First-principles data

Crystal & Symmetry & Case & Method & Remark & Mean Fermi velocity [×10⁵ m/s] \\
\hline
Rb2Au3 & Immm & r2SCAN structure, axes a < b < c & hybrid DFT (HSE06) & - & 11.0 \\
Pd₃Pb₂Te₂ & Pmmn, no. 59 & at the r2SCAN equilibrium geometry, lattice constants ordered a < c < b & DFT (PBEsol) & - & 6.20 \\
Li₉Al₄ & C2/m, no. 12 & r2SCAN-optimized geometry with lattice parameters b < c < a & hybrid DFT (HSE06) & - & 8.10 \\
BaCuSb & P6₃/mmc, no. 194 & structure optimized with r2SCAN & DFT (PBEsol) & without dispersion, so weakly bound layers or chains may lie too far apart; it has a gap, or nearly one, in some functional, so may be no metal & 4.17 \\
delta-tantalum nitride & Fm-3m, no. 225 & structure optimized with r2SCAN & DFT (PBEsol) & the lattice has imaginary phonons at 295 K in one or more functionals & 11.1 \\
Mo₂IrB₂ & Pnnm, no. 58 & geometry optimized at the r²SCAN level, axis convention c < a < b & hybrid DFT (HSE06) & - & 4.27 \\
beta′-TaRu & - & structure optimized with r2SCAN & DFT (PBEsol) & the lattice has imaginary phonons at 295 K in one or more functionals & 5.72 \\
LaPdPb & P-62m, no. 189 & structure optimized with r2SCAN & DFT (r2SCAN) & - & 3.96 \\